First-principles data

| Formula | Space group | System | Method | Remark | Result |
|---|---|---|---|---|---|
| C-doped GaAs (F-43m, 8.1×10²⁰ cm⁻³, 3.7% of Ga sites substituted) | - | periodically doped with neutral impurities, r2SCAN cell parameters from before doping, excluding SOC | HSE06 on r²SCAN geometries | not checked against measurements; its carriers are neither clearly free nor bound | shift of the valence band edge on doping (aligned at the host's cores) -0.025 eV; spectral weight kept by the valence band edge 97 %; share of the valence band edge on C 0.5 % |
| initially clean bixbyite In2O3(111) after adsorption of 0.6 HCl/nm² | - | 1.78 nm² slab cell | r²SCAN+rVV10 | from a provisional projection | mean Cl-In ICOHP (added Cl bonded to 2 In) -2.63 eV; mean Cl-In bond order ICOBI (added Cl bonded to 2 In) 0.37 |
| amorphous In-Ga-Zn-O (In:Ga:Zn = 1:3:2) | - | H atom (neighbours Zn at 1.65 Å (which has 3 O), Zn at 1.82 Å (4 O), In at 2.43 Å (5 O); nearest O at 2.50 and 2.65 Å) at an O vacancy holding one H (charge 0; as H on metal; the missing O was bonded to 1 In, 1 Ga and 1 Zn; nearest metals Zn at 1.8 Å, Ga at 1.8 Å, In at 2.5 Å, Ga at 3.1 Å and Zn at 3.2 Å) | DFT (r2SCAN) | a learned potential made the glass; this form is never the stable one in HSE06 | net s spin on the atom (in its PAW sphere) 0.029 electrons |
| clean (100) surface of TiN | - | surface Ti atom (bonded to H and 5 N; 0.1 Å above the adsorbate-free surface's top heavy atom) beside reacted HF (split into F (on Ti) and H (on Ti)), adsorbed at an areal density of 0.86/nm² | r²SCAN on r²SCAN+rVV10 geometries | other products may be lower | Bader charge of Ti (ground state) 1.89 e; Bader charge of Ti (with the core hole, counting its charge) 1.50 e |
| interstitial hydrogen near the interface between amorphous SiO2 and amorphous InGaZnO4 in model 2 | - | 2.0 Å from interface 2 on the amorphous SiO2 side, bonded to 1 O when charged +1 and to 1 Ga + 1 In when charged -1, E_F at the valence-band top of amorphous InGaZnO4, relative to molecular H2 | hybrid DFT (HSE06) | one site in one model; its depth differs with its charge; not checked against measurements | formation energy (charge -1) 3.63 eV |
| amorphous In-Ga-Zn oxide (In:Ga:Zn = 1:3:6) | - | Zn atom (bonded to 4 O at 1.93 to 2.01 Å), defect-free, quenched sample 2 | LAK on r²SCAN geometries | such values missed their lab check; a learned potential made the glass | quadrupole coupling C_Q of ⁶⁷Zn 29.9 MHz |
| diamond cubic Si | - | pair made of a single vacancy and substitutional selenium, charge -1, spin 1/2, about Cs symmetry, nucleus: Se with 3 Si at 2.43 Å, part of the defect, 3.61 Å from the atom with the most spin | DD-PBE0 on HSE06 geometries | sensitive to the k-mesh; rough, as it's sensitive to the k-mesh; the isotropic part lacks core polarization | isotropic ⁷⁷Se hyperfine coupling a -16.5 MHz; axial ⁷⁷Se hyperfine coupling b (A∥ = a + 2b) -0.77 MHz |
| gas-phase reaction PMe3 + HF → PMe2F + CH4 | - | - | ωB97M-V//PBE0-D3(BJ) | - | reaction enthalpy at 298 K -68.7 kJ/mol; Gibbs energy of reaction at 298 K and 1 bar -72 kJ/mol; Gibbs energy of reaction at 500 K and 1 bar -73 kJ/mol; Gibbs energy of reaction at 700 K and 1 bar -74 kJ/mol |
| gas-phase reaction Mn(C5Me5)2 → Mn(C5Me5) + C5Me5 | - | - | a collision-limit estimate on r²SCAN-D4//PBE0-D3(BJ) | not checked against measurements; the functionals disagree widely | log10 of an upper bound on the high-pressure rate constant in s⁻¹ (200 °C) -11.3; log10 of an upper bound on the high-pressure rate constant in s⁻¹ (300 °C) -5.4; log10 of an upper bound on the high-pressure rate constant in s⁻¹ (400 °C) -1.3 |
| N-covered Ni(100) at a coverage of 8.3 N atoms/nm², starting from the clean surface | - | removal of one surface atom as Ni(g), 0.96 nm² slab cell | rev-vdW-DF2//r²SCAN+rVV10 | not checked against measurements; an upper bound; its electronic state is in doubt | removal energy (at the easiest site found, with any ligands taken from the surface) 5.67 eV |
| amorphous In-Ga-Zn-O (In:Ga:Zn = 10:1:1) | - | metal atom (of those within 4 Å) whose 1s level changes most at interstitial H (charge +1) | HSE06 on r²SCAN geometries | such values missed their lab check, which had only other elements; a learned potential made the glass; some sites aren't minima in HSE06; some sites include a lasting rearrangement of the glass | size of the quadrupole coupling C_Q of ¹¹⁵In (mean over 10 sites where that is In) 205 MHz; size of the quadrupole coupling C_Q of ¹¹⁵In (lowest of 10 sites where that is In) 79 MHz; size of the quadrupole coupling C_Q of ¹¹⁵In (highest of 10 sites where that is In) 301 MHz; scatter (1σ) of the size of the quadrupole coupling C_Q of ¹¹⁵In (over 10 sites where that is In) 82 MHz; size of the quadrupole coupling C_Q of ¹¹⁵In (mean over the 3 sites where it's bonded to 5 O) 258 MHz; size of the quadrupole coupling C_Q of ¹¹⁵In (mean over the 6 sites where it's bonded to 6 O) 173 MHz |
| Al | Fm-3m, #225 | (111) cleavage through a layer of substitutional Be on Al sites, beryllium sheet concentration 3.63/nm², equivalent to 1 in every 4 primitive planar cells, neutral supercell, split at an interlayer distance of 2.30 Å | PBEsol on rescaled r²SCAN geometries | not checked against measurements | change in the rigid work of separation per Be atom (from the pure crystal's) 0.27 eV; peak traction (in rigid separation, estimated at r2SCAN's peak opening) 13.6 GPa; relative change in the peak traction (from the pure crystal's, estimated at r2SCAN's peak opening) 11.6 % |
| monoclinic HfO2 | P21/c | vacancy of Hf, net spin 1 μB at charge -3 and 0 μB at charge -4 | DD-r²SCAN | one charge is never the lowest (negative U); such values missed their lab check | emission width at 0 K (electron capture at charge -3) 0.61 eV |
| wurtzite AlN | P63mc, #186 | pair made of interstitial hydrogen and titanium at the aluminum position, in the q = 0 charge state | DFT (r2SCAN) | - | Bader charge of Al (one atom 3.5 Å from the defect's centre) 2.40 e; Bader charge of N (one atom 3.5 Å from the defect's centre) -2.40 e; Bader charge of Al (one atom 4.5 Å from the defect's centre) 2.40 e |
| gas-phase reaction SiMe3(NHSiMe3) + NH3 → SiMe3(NH2) + SiMe3(NH2) | - | - | transition-state theory on ωB97M-V//PBE0-D3(BJ) | not checked against measurements; the barrier from the reactants' complex may be much higher | log10 of the rate per molecule in s⁻¹ under 100 Pa of the co-reactant (200 °C) -16.7; log10 of the rate per molecule in s⁻¹ under 100 Pa of the co-reactant (300 °C) -13.5; log10 of the rate per molecule in s⁻¹ under 100 Pa of the co-reactant (400 °C) -11.2 |
| gaseous triisopropylaluminium (Al(iPr)3) | - | Al atom (bonded to 3 C), isolated molecule | RPBE ΔSCF on r²SCAN+rVV10 geometries | its lab check passed, but lacked some of these elements | core-level Al 2p3/2 binding-energy shift (relative to Al bonded to 3 Cl in gaseous AlCl3) -3.76 eV |
| polar Pca2₁ phase of HfO2 with 6.25 cat.% La and compensating vacancies on 1.56% of O sites | - | biaxially strained (-2%) (111) film, one Hf30La2O63 special quasi-random supercell, monodomain state, direction 1 the long axis and direction 3 the polar axis, with P measured from fluorite | r²SCAN+rVV10 | not checked against measurements | piezoelectric constant d33,f of a clamped film (along its normal) -6.81 pm/V |
| a-InGaZnO4 (low density, 5.53 g/cc) | - | O atom (bonded to 1 In and 2 Ga; 3.89 Å from the defect) at an O vacancy holding one H (charge +1; as H on metal; the missing O was bonded to 3 In and 1 Zn; nearest metals In at 1.8 Å, In at 2.5 Å, In at 2.8 Å, In at 2.9 Å and Zn at 3.0 Å) | DFT (r2SCAN) | such values missed their lab check; a learned potential made the glass | quadrupole coupling C_Q of ¹⁷O 6.17 MHz; field-gradient asymmetry η 0.26 |
| cubic SiC (3C, F-43m) doped with 7.6×10²⁰ cm⁻³ P (1.56% of the Si sites) | - | periodically doped with neutral impurities, r2SCAN cell parameters from before doping, excluding SOC | HSE06 on r²SCAN geometries | not checked against measurements | shift of the valence band edge on doping (aligned at the host's cores) -0.021 eV; spectral weight kept by the valence band edge 98 %; share of the valence band edge on P 0.3 %; shift of the conduction band edge on doping (aligned at the host's cores) -0.061 eV; spectral weight kept by the conduction band edge 100 %; share of the conduction band edge on P 2.4 % |
| surface reaction Si3H8(ad) → SiH3SiH2SiH2(ad) + H(ad) on the Si termination of tetragonal MoSi2(112) in the presence of preadsorbed Si (16.9 atoms per nm²) | - | slab cell with a surface area of 1.24 nm² | harmonic transition-state theory on RPBE//rev-vdW-DF2 | the surface itself rearranges; the layer rearranges into a lower form than its reference; the layer has a lower arrangement that the search missed; counts from the reactant's rearranged layer; the reactant is unbound in this method, so this means little | log10 of the forward rate constant in s⁻¹ (200 °C) 5.2; log10 of the forward rate constant in s⁻¹ (300 °C) 6.3; log10 of the forward rate constant in s⁻¹ (400 °C) 7.1 |
| amorphous Ga-Zn mixed oxide with a molar Ga-to-Zn ratio of 1:1 | - | Ga atom (neighbours O at 1.81, 1.81, 1.85 and 1.86 Å; nearest metal Zn at 2.86 Å; 4.75 Å from the defect) at an O vacancy (charge +1; the missing O was bonded to 1 Ga and 2 Zn; nearest metals Ga at 1.8 Å, Zn at 2.1 Å, Zn at 2.2 Å, Ga at 2.9 Å and Ga at 3.3 Å) | DFT (r2SCAN) | not checked against measurements; a learned potential made the glass; this method's Ga and In couplings were 30 to 70% too small in two measured radicals; the isotropic part lacks core polarization; this form is never the stable one in HSE06 | isotropic ⁶⁹Ga hyperfine coupling 108 MHz; principal ⁶⁹Ga hyperfine value (smallest in size) 102 MHz; principal ⁶⁹Ga hyperfine value (middle in size) 103 MHz; principal ⁶⁹Ga hyperfine value (largest in size) 120 MHz |
| TaF5 + Si2H6 → TaHF4 + SiH3SiH2F (gas-phase ligand exchange) | - | - | CCSD(T)//ωB97X-D3(BJ) | not checked against measurements | reaction enthalpy at 298 K 54.8 kJ/mol |
| an isolated pair of neutral Sc and I atoms | - | lowest electronic state found, spin-unrestricted | scalar-relativistic ωB97M-V | unlike r2SCAN's | net number of unpaired spins (1.5 Å apart) 0.00; net number of unpaired spins (1.6 Å apart) 0.00; net number of unpaired spins (2.2 Å apart) 0.00; net number of unpaired spins (2.4 Å apart) 0.00 |
| an isolated pair of neutral Ir and Pb atoms | - | lowest electronic state found, relative to the separate atoms | scalar-relativistic CCSD(T) | not checked against measurements; lacks spin-orbit coupling, which matters here; less sure, as one determinant describes the pair poorly | interaction energy (2.4 Å apart) -3.263 eV |
| amorphous In-Ga mixed oxide with a molar In-to-Ga ratio of 2:1 | - | Ga atom (neighbours O at 1.81, 1.83, 1.85 and 1.88 Å; nearest metal In at 3.20 Å; 3.94 Å from the defect) at an O vacancy (charge +2; the missing O was bonded to 3 In and 1 Ga; nearest metals Ga at 2.1 Å, In at 2.4 Å, In at 2.6 Å, Ga at 3.2 Å and In at 3.3 Å) | LAK ΔSCF on r²SCAN geometries | not checked against measurements; a learned potential made the glass; without the cell's charged background, about 0.2 eV higher per unit of positive charge | core-level Ga 2p binding-energy shift (relative to its element's mean in the defect-free film) -0.19 eV |
| amorphous In-Ga mixed oxide with a molar In-to-Ga ratio of 1:1 | - | H atom (of a hydroxyl; nearest O at 0.980 and 2.14 Å; its O has In at 2.18 Å (which has 6 O), In at 2.22 Å (6 O), In at 2.38 Å (7 O)) at interstitial H (charge +1; as a hydroxyl; nearest metals In at 2.6 Å, In at 2.7 Å, In at 2.7 Å, In at 3.0 Å and Ga at 3.0 Å) | DFT (r2SCAN) | such values missed their lab check, which had only other elements; a learned potential made the glass; includes a lasting rearrangement of the glass | quadrupole coupling C_Q of ²H 0.254 MHz; field-gradient asymmetry η 0.00 |
| neutral N atom interacting with a neutral Zr atom in vacuum | - | CM-frame energies, classical scattering off the repulsive wall of the lowest electronic state found | scalar-relativistic CCSD(T) | not checked against measurements; less sure, as one determinant describes the pair poorly | momentum-transfer cross section (at 100 eV) 2.50 Å²; momentum-transfer cross section (at 300 eV) 1.53 Å²; momentum-transfer cross section (at 1000 eV) 0.731 Å² |
| hexagonal GaN | - | copper at the gallium position, each chemical potential set to the energy per atom of the pure element | hybrid DFT (HSE06) | not checked against measurements | formation energy with Fermi level in mid gap 4.06 eV; most stable charge with Fermi level in mid gap -1 e; formation energy with Fermi level at valence band top (charge +1) 4.29 eV; formation energy with Fermi level at valence band top (charge 0) 4.63 eV; formation energy with Fermi level at valence band top (charge -1) 5.67 eV; formation energy with Fermi level at valence band top (charge -2) 8.51 eV |
| anatase TiO2 with 2 La for Ti and 1 W for Ti in 8 formula units | - | lowest arrangement found, stress-free | r²SCAN+rVV10 | this method missed its lab check; the rutile cell is partly reconstructed; the anatase cell is probably only metastable; the anatase cell is partly reconstructed; these methods wrongly put other TiO2 phases below rutile | energy relative to the rutile phase -116.9 meV per formula unit |
| beta-Ga2O3 | C2/m, #12 | interstitial tin, in the energetically most favorable arrangement on its migration route | DFT (r2SCAN) | a rival form or path lies close; not checked against measurements | relaxation volume (charge +2, Fermi level at the valence band top) 25.2 Å³; relaxation volume (charge +2, Fermi level at the conduction band bottom) 39.6 Å³ |
| α-quartz SiO2 | P3221 | As on O's site | DD-RSH-CAM | this method missed its lab check | lowest stable charge -1 e |
| TaBr5 + Zn(C2H5)2 → Ta(C2H5)Br4 + Zn(C2H5)Br (gas-phase ligand exchange) | - | - | collision theory for hard spheres 5 Å across | not checked against measurements; no saddle was found, and the real rate may be far lower | log10 of an upper bound on the rate constant in cm³ molecule⁻¹ s⁻¹ (100 °C, high-pressure limit) -9.7; log10 of an upper bound on the rate constant in cm³ molecule⁻¹ s⁻¹ (200 °C, high-pressure limit) -9.6; log10 of an upper bound on the rate constant in cm³ molecule⁻¹ s⁻¹ (300 °C, high-pressure limit) -9.6; log10 of an upper bound on the rate constant in cm³ molecule⁻¹ s⁻¹ (400 °C, high-pressure limit) -9.5 |